{"formula": "MgHgZn2S4", "sg": "I-42m", "xc": "HSE06", "calculated band gap E_g [eV]": 2.66}
{"formula": "BaNiF4", "sg": "Cmc2_1", "xc": "r²SCAN+U", "magnetic moment [μB per atom]": 0.00}
{"formula": "Y2Si3O9", "sg": "P6_3/mcm", "xc": "r²SCAN", "bulk modulus B [GPa]": 138}
{"formula": "CsPt", "sg": "P6_3/mmc", "xc": "r²SCAN", "magnetic moment [μB per atom]": 0.09}
{"formula": "HfSe2S", "sg": "P21/m", "xc": "HSE06", "calculated band gap E_g [eV]": 1.14}
{"formula": "Th2Hg", "sg": "I4/mcm", "case": "(211)-oriented surface", "xc": "r²SCAN", "remark": "on (211), with the saddle 0.25 eV below the gas", "ΔE‡_diss from NH3(g) (r²SCAN) [eV]": 0.00}
{"formula": "CTe2", "sg": "I-42d", "case": "no spin", "xc": "r²SCAN+rVV10", "V/N [Å3/atom]": 24.7}
{"formula": "chalcopyrite LiGaTe2", "case": "start: r²SCAN", "measured": "band gap 2.31 eV (chalcopyrite)", "xc": "GW (G₀W₀@r²SCAN)", "calculated band gap E_g [eV]": 2.95}